clean Au(100) surface after uptake of 8.9 F atoms/nm², reaction 1/2 F2(g) → F(surface), 1.34 nm² supercell; rev-vdW-DF2//r²SCAN+rVV10 (remark: r2SCAN+rVV10 missed its lab check; a rebuilt layer, which a real surface needn't reach); mean ΔE<sub>rxn</sub> from zero up to this coverage -1.76 eV; coverage-averaged reaction energy, 5.9 nm⁻² → this coverage -1.56 eV
mixed H/Br-terminated Ge(111), made from the one-H-per-top-Ge-atom surface by replacing 4.8 H per nm² with Br, reaction H(surface) + HBr(g) → Br(surface) + H2(g), 1.25 nm² supercell; rev-vdW-DF2//r²SCAN+rVV10 (remark: r2SCAN+rVV10 missed its lab check on metals); mean ΔE<sub>rxn</sub> from zero up to this coverage -0.88 eV; coverage-averaged reaction energy, 2.4 nm⁻² → this coverage -0.80 eV
partially Cl-exchanged GaN(10-10) (6.1 OH per nm² replaced by Cl), originally with one OH on each top Ga and one H on each top N, reaction OH(surface) + HCl(g) → Cl(surface) + H2O(g), 0.99 nm² supercell; RPBE//r²SCAN+rVV10 (remark: not checked against measurements); mean ΔE<sub>rxn</sub> from zero up to this coverage -0.33 eV; coverage-averaged reaction energy, 4.1 nm⁻² → this coverage -0.20 eV
clean Rh(111) surface after uptake of 12.1 I atoms/nm², reaction HI(g) → I(surface) + 1/2 H2(g), 0.75 nm² supercell; RPBE//r²SCAN+rVV10 (remark: r2SCAN+rVV10 missed its lab check; a rebuilt layer, which a real surface needn't reach; r2SCAN+rVV10's magnetism here may be an artefact); mean ΔE<sub>rxn</sub> from zero up to this coverage -0.44 eV